* KLi$_2$Sb (potassium lithium antimonide) [R3m], Te substitutional on Sb, 1/8 substitution: DFT-PBEsol (remark: doubtful) total magnetization of the cell 0.092 μ_B, largest on-site spin moment 0.001 μ_B
* ThPtAl [P-62m], (10-10) surface, 18.7 Å film: DFT (r2SCAN) mean NN distance 2.789 Å, slab thickness between the outermost nuclei 17.69 Å, shortest interatomic distance 2.595 Å
* SnZrNb$_2$S$_8$ (tin zirconium niobium sulfide) [P2/m], neutral Sn-on-Nb antisite defect (site 2 of 2), 24-atom simulation cell, with respect to the elemental phases: DFT (r2SCAN) (remark: doubtful: it includes the strain energy of another functional's geometry) E$_f$ 2.18 eV
* HfNi$_6$Ge$_6$ (hafnium nickel germanide) [P6/mmm], (10$\bar{1}$1) surface plane, slab thickness = 11.4 Å: DFT (r2SCAN) workfunction 4.81 eV